With SOGGA11, we obtain for Mg<sub>2</sub>HfIn [P4/mmm] a density of states N(E) averaged over approximately E<sub>F</sub> ± 0.2 eV of 0.451 states/eV per atom, a mean Fermi speed of 5.231 10⁵ m/s, a Hill shear modulus of 39.07 GPa, an isotropic Young's modulus in the Voigt–Reuss–Hill (VRH) scheme of 96.07 GPa, a single-crystal elastic constant C11 of 100.8 GPa and a single-crystal elastic constant C12 of 53.13 GPa.
With DFT (LDA), we obtain for FeAlGe [P4/nmm] (+6.75% [110]/[001] shear strain) a density of states N(E) averaged over approximately E<sub>F</sub> ± 0.2 eV of 0.584 states/eV per atom, a strain energy per atom of 12.87 meV atom⁻¹ and a tangential stress of 4.548 GPa.